DFT results

AlGaN2 (P3m1) by r2SCAN+rVV10 (remark: doubtful: it includes the strain energy of another functional's geometry) => energy of formation -1.22 eV per atom
stishovite (SiO2) (P42/mnm), (110) face, 8.9 Å slab by GGA-PBE => electron affinity 4.13 eV [experimental value: SiO2 (amorphous): electron affinity = 0.9 eV (298 K)]
ZrHf3Se5Te3 (Pm), neutral Te-site vacancy (site 2 of 3), supercell of 24 atoms by GGA-PBE (remark: doubtful: the moment doesn't fit the electron count, so bands are partly filled on this k-mesh) => calculated gap between filled and empty levels 0.000 eV
CuRhCs4C4 (P-3m1) by LDA => calculated band gap 1.01 eV